Simulation summary

Q: What does PET-MAD-S 1.6 (machine-learned potential) give for PbLiN (space group P42/mmc) (under an applied pressure of 1.5 GPa)?
A: The lowest optical phonon at the zone centre (negative if imaginary) is -170.0 cm⁻¹.

Task: estimate the PW91 result for 4H-Ge (space group P63/mmc).
Answer: lowest optical phonon at the zone centre (negative if imaginary) 46.66 cm⁻¹

Q: What does EAM (force field) give for CuAgTi2 (space group P4mm) (remark: doubtful: it relaxed to a cell whose proportions differ from the given one's by over 8%)?
A: The lowest optical phonon at the zone centre (negative if imaginary) is 128.6 cm⁻¹.

Q: What does MACE-MPA-0 (machine-learned potential) give for InBPBi (space group Pmm2) (remark: doubtful: it relaxed to a cell whose proportions differ from the given one's by over 8%)?
A: The lowest optical phonon at the zone centre (negative if imaginary) is 41.93 cm⁻¹.

Q: What does PBEsol give for AlB2-type ZrB2?
A: The lowest optical phonon at the zone centre (negative if imaginary) is 461.2 cm⁻¹.

Q: What does MACE-MPA-0 (machine-learned potential) give for Ni5Pt4Fe3 (space group Pmmm)?
A: The lowest optical phonon at the zone centre (negative if imaginary) is 72.98 cm⁻¹.

Task: estimate the PBE result for a 2D slab of WS2 (under an in-plane biaxial strain of +1.5%).
Answer: lowest optical phonon at the zone centre (negative if imaginary) 283.6 cm⁻¹

Task: estimate the PET-OMAD-S (machine-learned potential) result for BiCsO2 (space group C2/c) (in the unit cell of RbBiO2).
Answer: lowest optical phonon at the zone centre (negative if imaginary) 51.64 cm⁻¹

Task: estimate the CHGNet 0.3.0+D3(BJ) (machine-learned potential) result for greenockite (CdS) ((0001) in-plane biaxial strain of +3%, no out-of-plane cell relaxation).
Answer: lowest optical phonon at the zone centre (negative if imaginary) 63.79 cm⁻¹

Task: estimate the PBEsol result for hcp Hf (space group P63/mmc).
Answer: lowest optical phonon at the zone centre (negative if imaginary) 78.39 cm⁻¹

Task: estimate the PBE result for antifluorite Li2Te (space group Fm-3m).
Answer: lowest optical phonon at the zone centre (negative if imaginary) 245.6 cm⁻¹

Task: estimate the SevenNet-l3i5+D3(BJ) (machine-learned potential) result for TiZrCaBaO6 (space group F-43m).
Answer: lowest optical phonon at the zone centre (negative if imaginary) -164.0 cm⁻¹

Q: What does PBE+D3 give for fluorite MgF2 (space group Fm-3m)?
A: The lowest optical phonon at the zone centre (negative if imaginary) is 244.4 cm⁻¹, the mean electronic relative permittivity is 2.096, the long-wavelength refractive index (mean over directions) is 1.448 and the birefringence (extraordinary less ordinary index) is 0.000.
In the lab, MgF2 (P42/mnm) shows a refractive index of 1.378 (at 1000 nm, Kodak Irtran 1) and a size of the birefringence of 0.012 (single crystal, at 589.3 nm). In the lab, MgF2 (rutile, P42/mnm) shows an electronic permittivity of 1.9.

Q: What does LDA give for In2Te5 (space group I4/m)?
A: The lowest optical phonon at the zone centre (negative if imaginary) is 41.32 cm⁻¹.

Q: What does PET-OMat-S (machine-learned potential) give for CrAuSr2O4 (space group P4/mmm) (remark: not the ground state)?
A: The lowest optical phonon at the zone centre (negative if imaginary) is -30.49 cm⁻¹.

Q: What does MACE-MPA-0 (machine-learned potential) give for Ru3MoLi4P4 (space group Amm2)?
A: The lowest optical phonon at the zone centre (negative if imaginary) is 69.39 cm⁻¹.

Q: What does PET-OMat-S (machine-learned potential) give for Nb2CSn MAX phase?
A: The lowest optical phonon at the zone centre (negative if imaginary) is 69.17 cm⁻¹.

Task: estimate the PBE+D3(BJ) result for GaIn3Te4 (space group P3m1).
Answer: lowest optical phonon at the zone centre (negative if imaginary) 19.90 cm⁻¹

Task: estimate the PET-MAD-S 1.6+D3(BJ) (machine-learned potential) result for Rb4TiPtBr12 (space group P-3m1).
Answer: lowest optical phonon at the zone centre (negative if imaginary) 14.55 cm⁻¹

Q: What does GFN1-xTB (tight binding) give for MoNi6Si6 (space group P6/mmm)?
A: The lowest optical phonon at the zone centre (negative if imaginary) is -101.8 cm⁻¹.

Q: What does SevenNet-l3i5+D3(BJ) (machine-learned potential) give for LaAgOSe (space group P3m1) (on the lattice of LaAgOTe)?
A: The lowest optical phonon at the zone centre (negative if imaginary) is 40.67 cm⁻¹.

Q: What does PBEsol give for CuLuNBr (space group P3m1)?
A: The lowest optical phonon at the zone centre (negative if imaginary) is -44.34 cm⁻¹ and the mean electronic relative permittivity is 7.107.

Task: estimate the PET-MAD-S 1.6 (machine-learned potential) result for Sn2Si5C2Ge5 (space group R3m).
Answer: lowest optical phonon at the zone centre (negative if imaginary) 38.93 cm⁻¹

Q: What does GFN1-xTB (tight binding) give for Al4As3Sb (space group Amm2)?
A: The lowest optical phonon at the zone centre (negative if imaginary) is -42.33 cm⁻¹.